Computed values

PBEsol on HSE06 geometries gives N on O's site next to interstitial H in wurtzite ZnO (space group P63mc) (charge +1, spin 1/2, about Cs symmetry, nucleus: Zn with 3 O at 1.90 to 1.93 Å and 1 H at 2.09 Å, 2.76 Å from the atom with the most spin) a ⁶⁷Zn electric quadrupole coupling e²qQ/h of 50.1 MHz and an integrated spin magnetization in the atom's Voronoi volume of 0.007 electrons.